{"formula": "InAl3AsSb3", "sg": "Amm2, #38", "case": "substitutional Ga impurity at the Al site (Ga_Al) (next to 1 As and 3 Sb), 1 of 12 replaced", "xc": "HSE06", "calculated largest E_g near the Fermi energy [eV]": 0.961, "calculated HOMO-LUMO gap [eV]": 0.961}
{"formula": "stillwellite-type lead borophosphate", "xc": "mTASK", "calculated largest E_g near the Fermi energy [eV]": 6.507, "calculated HOMO-LUMO gap [eV]": 6.507}
{"formula": "Ag2ZnSnS3Te", "sg": "P1, #1", "xc": "r2SCAN0", "calculated largest E_g near the Fermi energy [eV]": 1.889, "calculated HOMO-LUMO gap [eV]": 1.889}
{"formula": "θ-aluminum oxide", "sg": "C2/m, #12", "case": "substitutional Er impurity at the Al site (Er_Al) (4-fold site), 1 of 24 replaced", "expt.": "undoped Al2O3 (θ, C2/m): band gap = 7.4 eV", "xc": "LC-ωPBE", "remark": "doubtful", "calculated largest E_g near the Fermi energy [eV]": 11.20}
{"formula": "SiGe", "sg": "R3, #146", "case": "substitutional B impurity at the Si site (B_Si) (site 3 of 4), 1 of 24 replaced", "expt.": "Si0.5Ge0.5 (alloy, amorphous): optical gap = 1.45 eV (film, hydrogenated a-Si,Ge:H, about 50 at.% Ge, glow discharge, Tauc plot)", "xc": "HSE06", "calculated largest E_g near the Fermi energy [eV]": 0.818, "calculated HOMO-LUMO gap [eV]": 0.000}
{"formula": "bismuth oxyselenide", "sg": "I4/mmm, #139", "xc": "MS1", "calculated largest E_g near the Fermi energy [eV]": 0.628, "calculated HOMO-LUMO gap [eV]": 0.628}
{"formula": "YSc5InN7", "sg": "R3m, #160", "case": "neutral Sc vacancy (V_Sc) (site 4 of 5), 42-atom supercell", "xc": "r2SCAN", "remark": "doubtful: the moment doesn't fit the electron count, so bands are partly filled on this k-mesh", "calculated largest E_g near the Fermi energy [eV]": 0.873, "calculated HOMO-LUMO gap [eV]": 0.000}
{"formula": "Cd4SSeTe2", "sg": "Pmm2, #25", "case": "neutral Te vacancy (V_Te), 32-atom supercell", "xc": "PBEsol", "calculated largest E_g near the Fermi energy [eV]": 0.944, "calculated HOMO-LUMO gap [eV]": 0.944}
{"formula": "SrSnGeO5", "sg": "C2/c, #15", "case": "substitutional Sb impurity at the Sn site (Sb_Sn), 1 of 4 replaced", "xc": "r2SCAN-L", "calculated largest E_g near the Fermi energy [eV]": 2.302, "calculated HOMO-LUMO gap [eV]": 0.000}
{"formula": "Ba4SiGe", "sg": "R-3m", "case": "neutral Ba vacancy (next to 3 Ge and 1 Si), 24-atom cell", "xc": "r2SCAN50", "remark": "doubtful: the run may have ended in a false, metastable or unconverged electronic or spin state", "calculated largest E_g near the Fermi energy [eV]": 0.239, "calculated HOMO-LUMO gap [eV]": 0.000}
{"formula": "YSc2InN4", "sg": "Cmmm, #65", "xc": "r2SCAN", "calculated largest E_g near the Fermi energy [eV]": 1.143, "calculated HOMO-LUMO gap [eV]": 1.143}
{"formula": "Cd3HgZn3S7", "sg": "R3m, #160", "case": "neutral S vacancy (V_S) (site 3 of 7), 42-atom supercell", "xc": "B3LYP", "calculated largest E_g near the Fermi energy [eV]": 1.822, "calculated HOMO-LUMO gap [eV]": 1.822}